First-principles data

We ran r2SCAN with spin–orbit coupling on AlCrRh₂ in Fm3̄m, no. 225 and found that its m_orb(Cr) for M ∥ [1 1 1̄] is 0.011 Bohr magnetons and its m_orb(Cr) for M ∥ [1 1̄ 0] is 0.024 Bohr magnetons.
We ran r2SCAN with spin–orbit coupling on Cr₄Mo₅ in I4/mmm, no. 139 and found that its Cr orbital moment for magnetization along the c axis is -0.012 Bohr magnetons and its Cr orbital moment for magnetization along the a axis is -0.012 Bohr magnetons.
We ran r2SCAN with spin–orbit coupling on Br₈CsSn₂V in P1̄, no. 2 and found that its vanadium orbital moment m_orb for the [−0.30 1 −0.45] spin direction is -0.029 Bohr magnetons and its vanadium orbital moment m_orb for the [1 0.40 −0.02] spin direction is -0.015 Bohr magnetons.
When Fe4Pd15Bi in P4/mmm is calculated with r2SCAN with spin–orbit coupling, the Bi orbital moment for magnetization along the c axis is -0.010 Bohr magnetons and the Bi orbital moment for magnetization along the a axis is 0.003 Bohr magnetons.
We ran r2SCAN with spin–orbit coupling on Br₈Ca₃Mn in R3̄m, no. 166 and found that its m_orb(Mn) for M ∥ [1 1̄ 4̄] is 0.013 Bohr magnetons and its m_orb(Mn) for M ∥ [110] is 0.012 Bohr magnetons.
We ran r2SCAN with spin–orbit coupling on Co2Ni3Pd in R-3m and found that its Pd orbital moment for magnetization along the c axis is 0.026 Bohr magnetons and its Pd orbital moment for magnetization along the a axis is 0.023 Bohr magnetons.
We ran r2SCAN with spin–orbit coupling on FeHf₂Ni₉ in P4/mmm, no. 123 and found that its Fe orbital moment for magnetization along the c axis is 0.056 Bohr magnetons and its Fe orbital moment for magnetization along the a axis is 0.056 Bohr magnetons.
We ran r2SCAN with spin–orbit coupling on Fe₂Pd₅Pt in Pbam, no. 55 and found that its Fe orbital moment for magnetization along the a axis is 0.075 Bohr magnetons, its Pt orbital moment for magnetization along the a axis is 0.128 Bohr magnetons, its μ_orb of Fe (spins ∥ b) is 0.074 Bohr magnetons and its μ_orb of Pt (spins ∥ b) is 0.128 Bohr magnetons.
We ran r2SCAN with spin–orbit coupling on FeCo5Pt6 in Immm and found that its μ_orb of Fe (spins ∥ b) is 0.065 Bohr magnetons and its Fe orbital moment for magnetization along the c axis is 0.077 Bohr magnetons.
When CoPd3Cu in C2/m is calculated with r2SCAN with spin–orbit coupling, the cobalt orbital moment m_orb for the [−0.42 0 1] spin direction is 0.093 Bohr magnetons and the cobalt orbital moment m_orb for the [0.32 0 1] spin direction is 0.073 Bohr magnetons.
When As₂CaMn₂ in P3̄m1, no. 164 is calculated with r2SCAN with spin–orbit coupling, the Mn orbital moment for magnetization along the c axis is 0.007 Bohr magnetons and the Mn orbital moment for magnetization along the a axis is 0.016 Bohr magnetons.
When VMnAs in Pnma is calculated with r2SCAN with spin–orbit coupling, the μ_orb of Mn (spins ∥ b) is 0.023 Bohr magnetons and the Mn orbital moment for magnetization along the a axis is 0.023 Bohr magnetons.
We ran r2SCAN with spin–orbit coupling on InRuO4 in P21/c and found that its μ_orb of Ru (spins ∥ b) is -0.015 Bohr magnetons and its ruthenium orbital moment m_orb for the [1 0 −0.79] spin direction is -0.012 Bohr magnetons.
We ran r2SCAN with spin–orbit coupling on Ti2MnCo in Fm-3m and found that its Co orbital moment for magnetization along the c axis is 0.031 Bohr magnetons and its Co orbital moment for magnetization along the a axis is 0.029 Bohr magnetons.
When CoGaHf₄ in I422, no. 97 is calculated with r2SCAN with spin–orbit coupling, the Hf orbital moment for magnetization along the c axis is -0.016 Bohr magnetons, the m_orb(Hf) for M ∥ [110] is -0.012 Bohr magnetons and the m_orb(Co) for M ∥ [110] is 0.081 Bohr magnetons.
When Ba3Fe2IrO9 in P-3m1 is calculated with r2SCAN with spin–orbit coupling, the Fe orbital moment for magnetization along the c axis is 0.020 Bohr magnetons, the Ir orbital moment for magnetization along the c axis is -0.010 Bohr magnetons, the Fe orbital moment for magnetization along the a axis is 0.019 Bohr magnetons and the Ir orbital moment for magnetization along the a axis is -0.009 Bohr magnetons.
When Al₄FeIr₅ in P4/mmm, no. 123 is calculated with r2SCAN with spin–orbit coupling, the Fe orbital moment for magnetization along the c axis is 0.062 Bohr magnetons and the Fe orbital moment for magnetization along the a axis is 0.073 Bohr magnetons.
When CCrGaMn in P6̄m2, no. 187 is calculated with r2SCAN with spin–orbit coupling, the Cr orbital moment for magnetization along the c axis is -0.009 Bohr magnetons, the Mn orbital moment for magnetization along the c axis is 0.010 Bohr magnetons, the Cr orbital moment for magnetization along the a axis is -0.009 Bohr magnetons and the Mn orbital moment for magnetization along the a axis is 0.010 Bohr magnetons.
We ran r2SCAN with spin–orbit coupling on CoCrIrMo in Pmmm, no. 47 and found that its Mo orbital moment for magnetization along the c axis is 0.008 Bohr magnetons, its Ir orbital moment for magnetization along the c axis is 0.014 Bohr magnetons, its Mo orbital moment for magnetization along the a axis is -0.008 Bohr magnetons and its Cr orbital moment for magnetization along the a axis is 0.007 Bohr magnetons.
We ran r2SCAN with spin–orbit coupling on FeB₂ (iron diboride) in P6₃/mmc, no. 194 and found that its Fe orbital moment for magnetization along the c axis is 0.006 Bohr magnetons and its Fe orbital moment for magnetization along the a axis is 0.006 Bohr magnetons.
When Ti5MnRu6 in Immm is calculated with r2SCAN with spin–orbit coupling, the Mn orbital moment for magnetization along the a axis is 0.027 Bohr magnetons and the Mn orbital moment for magnetization along the c axis is 0.029 Bohr magnetons.
When As₂CuFe₂H₂O₁₀ in P1̄, no. 2 is calculated with r2SCAN with spin–orbit coupling, the copper orbital moment m_orb for the [0.51 1 0.04] spin direction is 0.026 Bohr magnetons, the iron orbital moment m_orb for the [0.51 1 0.04] spin direction is 0.015 Bohr magnetons, the copper orbital moment m_orb for the [−0.94 0.73 1] spin direction is 0.033 Bohr magnetons and the iron orbital moment m_orb for the [−0.94 0.73 1] spin direction is 0.014 Bohr magnetons.
We ran r2SCAN with spin–orbit coupling on C₂Cr₂V in Cmcm, no. 63 and found that its chromium orbital moment m_orb for the [1 0.30 0] spin direction is -0.008 Bohr magnetons.
We ran r2SCAN with spin–orbit coupling on FeCo7Ni4 in P-1 and found that its iron orbital moment m_orb for the [−0.72 −0.58 1] spin direction is 0.054 Bohr magnetons and its iron orbital moment m_orb for the [−0.20 1 0.24] spin direction is 0.050 Bohr magnetons.
We ran r2SCAN with spin–orbit coupling on Br₅CaMnTl in C2/c, no. 15 and found that its manganese orbital moment m_orb for the [1 0 0.07] spin direction is 0.015 Bohr magnetons and its μ_orb of Mn (spins ∥ b) is 0.013 Bohr magnetons.
We ran r2SCAN with spin–orbit coupling on Co2P-type FeMnP and found that its Mn orbital moment for magnetization along the c axis is 0.015 Bohr magnetons, its Mn orbital moment for magnetization along the a axis is 0.020 Bohr magnetons and its Fe orbital moment for magnetization along the a axis is 0.018 Bohr magnetons.
We ran r2SCAN with spin–orbit coupling on V2RhPt5 in Pbam and found that its μ_orb of V (spins ∥ b) is -0.003 Bohr magnetons, its μ_orb of Rh (spins ∥ b) is 0.024 Bohr magnetons, its V orbital moment for magnetization along the a axis is -0.001 Bohr magnetons and its Rh orbital moment for magnetization along the a axis is 0.021 Bohr magnetons.
When Fe2NbGa in P4/mmm is calculated with r2SCAN with spin–orbit coupling, the Fe orbital moment for magnetization along the c axis is 0.048 Bohr magnetons.
We ran r2SCAN with spin–orbit coupling on half-Heusler BiGdPd and found that its m_orb(Gd) for M ∥ [1 1̄ 1] is -0.004 Bohr magnetons and its m_orb(Gd) for M ∥ [110] is -0.009 Bohr magnetons.
We ran r2SCAN with spin–orbit coupling on Ir₂NiPt in P4mm, no. 99 and found that its Ni orbital moment for magnetization along the c axis is 0.029 Bohr magnetons and its Ni orbital moment for magnetization along the a axis is 0.011 Bohr magnetons.
When FeLiO₈W₂ in C2/c, no. 15 is calculated with r2SCAN with spin–orbit coupling, the iron orbital moment m_orb for the [0.72 0.05 1] spin direction is 0.015 Bohr magnetons and the iron orbital moment m_orb for the [−0.12 1 0.05] spin direction is 0.014 Bohr magnetons.
We ran r2SCAN with spin–orbit coupling on Ta2CrAl3 in R-3m and found that its tantalum orbital moment m_orb for the [1 −1 0.15] spin direction is 0.003 Bohr magnetons, its chromium orbital moment m_orb for the [1 −1 0.15] spin direction is -0.012 Bohr magnetons, its m_orb(Ta) for M ∥ [110] is 0.009 Bohr magnetons and its m_orb(Cr) for M ∥ [110] is -0.020 Bohr magnetons.